Simulation summary

[HISS] (001)-oriented AuKS3 surface (C2/c, #15), film thickness 3.4 Å: computed energy band gap = 3.72 eV
[HSE06] (100)-oriented SnPb3Se4 surface (I4/mmm, #139), film thickness 6.1 Å (remark: doubtful: it includes the strain energy of another functional's geometry): surface energy = 0.10 J/m²
[optB86b-vdW] Pt2Ni (I4/mmm), (100) surface, 8.1 Å film (remark: doubtful: it includes the strain energy of another functional's geometry): surface energy = 2.44 J/m²
[r2SCAN] Sn2Mo (I4/mcm, #140), cadmium substituting for tin, on 1 of 16 sublattice sites: electronic density of states near the Fermi level (within about 0.4 eV) = 0.475 states/eV per atom
[HSE06] InSiS3, neutral silicon antisite on the indium site in a sheet, 30 atoms/cell (remark: doubtful): ionisation energy = 5.16 eV
[PET-OMat-S+D3(BJ) (machine-learned potential)] Zn4HgSeS3Te (Pm, #6): heat of formation = -0.57 eV atom⁻¹
[HSE06] (100)-oriented Al5Ag4 surface (I4/mmm, #139), film thickness 17.1 Å: computed energy band gap = 0.00 eV
[PBEsol] (11-20)-oriented Ga4ZnAs4S surface (R3m, #160), film thickness 6.0 Å: surface energy = 0.68 J/m²
[r2SCAN] Ti3Fe2O8 (C2/m, #12): a-axis lattice constant = 9.296 angstrom, cell length b = 5.941 angstrom, c = 5.082 angstrom, mass density = 4.547 g/cc, average nearest-neighbor distance = 1.954 angstrom, ∠(a, c) of the conventional cell = 93.99 deg
[r2SCAN+rVV10] Ti2Zr3HfN4 (Cm, #8) (remark: doubtful: it includes the strain energy of another functional's geometry): heat of formation = -1.74 eV atom⁻¹
[r2SCAN+SOC] In3Au2 (P-3m1, #164) (remark: doubtful: it includes the strain energy of another functional's geometry): heat of formation = -0.23 eV atom⁻¹
[LDA] Ag5SnSe6 (C2/m), (010) surface, 5.8 Å film: vacuum work function = 5.07 eV